Computed values

* monoclinic YCrO$_4$ in P2$_1$/c, No. 14: r2SCAN+U saturation magnetisation μ_0M_s 0.16 T
* tetragonal Sc$_4$In in I4/m, No. 87: r2SCAN meta-GGA saturation magnetisation μ_0M_s 0.25 T, spin polarization at E$_F$ 10 %
* tetragonal CoMn$_2$O$_4$ in P4$_1$, No. 76: r2SCAN+U saturation magnetisation μ_0M_s 0.77 T [lab value: CoMn2O4 (spinel): saturation moment per atom = 0.014 μB (4 K)]
* tetragonal EuZnCl$_4$ in I4$_1$/a, No. 88: r2SCAN+rVV10 saturation magnetisation μ_0M_s 0.56 T
* orthorhombic AgNiPdO$_4$ in Imma, No. 74: r2SCAN+U saturation magnetisation μ_0M_s 0.14 T, spin polarization at E$_F$ 100 %
* Li3Mn2HfSe6 in C2/m: r2SCAN meta-GGA saturation magnetisation μ_0M_s 0.44 T, spin polarization at E$_F$ 100 %
* tetragonal KPbPuBr$_6$ in P4$_2$nm, No. 102: r2SCAN+U saturation magnetisation μ_0M_s 0.17 T
* triclinic C$_2$H$_4$CuN$_8$O$_2$ in P$\bar{1}$, No. 2: r2SCAN+rVV10 saturation magnetisation μ_0M_s 0.073 T
* monoclinic Tl$_2$Pb$_3$PaSe$_6$ in C2/m, No. 12: r2SCAN+rVV10 saturation magnetisation μ_0M_s 0.033 T
* triclinic C$_8$H$_8$EuNO$_9$ in P$\bar{1}$, No. 2: r2SCAN+rVV10 saturation magnetisation μ_0M_s 0.27 T
* rhombohedral Ta$_2$FeCo$_3$ in R$\bar{3}$m, No. 166: r2SCAN meta-GGA saturation magnetisation μ_0M_s 1.09 T, spin polarization at E$_F$ 3 %
* YNi3Co4O12 in Im-3: r2SCAN+U saturation magnetisation μ_0M_s 0.065 T